Simulation summary

* Ba6PtS5 [C2/m]: r2SCAN+rVV10 electron effective mass m* 1.90 m₀
* Tl2TiW3O12 [C2]: r2SCAN meta-GGA electron effective mass m* 3.70 m₀
* RbK2InCl4 [P2/m]: r2SCAN+rVV10 electron effective mass m* 0.75 m₀
* NiO6PdY2 [P2_1/c, #14]: r2SCAN+U electron effective mass m* 5.40 m₀
* In2P6Sr5 [Pbam, #55]: r2SCAN+rVV10 electron effective mass m* 0.39 m₀
* BiCl8Mn2Rb [P-1, #2]: r2SCAN+U+rVV10 electron effective mass m* 2.30 m₀
* CoMgO3 [P-1, #2]: r2SCAN+U electron effective mass m* 8.20 m₀
* Br3RbTi [P-1, #2]: r2SCAN+U+rVV10 electron effective mass m* 11.00 m₀
* Cl4GaHg [P-1, #2]: r2SCAN+rVV10 electron effective mass m* 2.70 m₀
* AgBaF6In [P312, #149]: r2SCAN meta-GGA electron effective mass m* 0.59 m₀
* tetragonal spinel Cr2CuO4: r2SCAN+U electron effective mass m* 4.80 m₀
* Er5O12Ru2 [C2/m, #12]: r2SCAN meta-GGA electron effective mass m* 7.10 m₀
* C26H30Co2N16O6 [P-1, #2]: r2SCAN+rVV10 electron effective mass m* 15.00 m₀
* Y2Ag2Te3Se [Cm]: r2SCAN+rVV10 electron effective mass m* 0.68 m₀
* AsNi2O6Zn [P1, #1]: r2SCAN+U electron effective mass m* 5.90 m₀
* BaMn2O(PO4)2 [C2]: r2SCAN+U electron effective mass m* 49.00 m₀
* BaAcPSe [R3m]: r2SCAN+rVV10 electron effective mass m* 0.38 m₀
* C16H20N2O2 [P1, #1]: r2SCAN+rVV10 electron effective mass m* 10.00 m₀
* C14H11NO2 [P-1, #2]: r2SCAN+rVV10 electron effective mass m* 1.60 m₀
* triclinic S2SbTl: r2SCAN+rVV10 electron effective mass m* 0.72 m₀
* C20H36N4O4P2S4 [P-1, #2]: r2SCAN+rVV10 electron effective mass m* 1.50 m₀
* Rb3Sc2F9 [R-3c]: r2SCAN meta-GGA electron effective mass m* 5.30 m₀
* CuICl [P-1]: r2SCAN+rVV10 electron effective mass m* 1.40 m₀
* Sr3Ag2Fe2O5Se2 [I4/mmm]: r2SCAN meta-GGA electron effective mass m* 23.00 m₀
* As2BaCaCd [Cmc2_1, #36]: r2SCAN+rVV10 electron effective mass m* 0.36 m₀
* Rb2GeCl2F4 [C2/m]: r2SCAN meta-GGA electron effective mass m* 0.78 m₀
* Rb3Ca2US6 [C2/m]: r2SCAN+rVV10 electron effective mass m* 7.40 m₀
* double perovskite CuO6Sr2W: r2SCAN meta-GGA electron effective mass m* 2.40 m₀
* Cl9Li2NpRb3 [P-3m1, #164]: r2SCAN+rVV10 electron effective mass m* 7.50 m₀
* HgKSnTe4Tl [I222, #23]: r2SCAN+rVV10 electron effective mass m* 0.26 m₀
* F7PtSm [P2_1/c, #14]: r2SCAN meta-GGA electron effective mass m* 8.90 m₀
* Al2CuLi3O6 [C2/m, #12]: r2SCAN meta-GGA electron effective mass m* 6.10 m₀